crystal  space group  theory  C_abs/V of a small sphere in water (400–700 nm) [μm²/μm³]  C_abs/V of a small sphere in water (700–1350 nm) [μm²/μm³]
ZrNi4Al8  I4/mmm  r2SCAN  15  5.5